First-principles data

SiI₄/α-quartz SiO₂(0001), geminal silanol density 9.7 nm⁻² (associative (non-dissociative) adsorption at 0.70 nm⁻²) was studied in ωB97M-V//r2SCAN+rVV10 (remark: the same calculation in r2SCAN+rVV10 missed its lab check), where its adsorption energy (negative if bound) equals -0.63 eV. Within RPBE//r2SCAN+rVV10, the etch step *Ga + *OH + HF(g) + NH3(g) → *Ga-F + H2O(g) + NH3(g) (HF turning OH into H2O, with NH3 as the proton's relay, with its F going to Ga) on amorphous InGaZnO4 with 6.9 OH per nm² (1.16 nm² cell) (remark: not checked against measurements; a higher saddle may lie on the way; one patch of a glass that a learned potential made; the product is barely a minimum; the saddle covers only a later part of the step; the saddle covers only part of the step; the surface is metastable, as it has a lower form) is found to have a reverse barrier (from the adsorbed products) of 0.05 eV.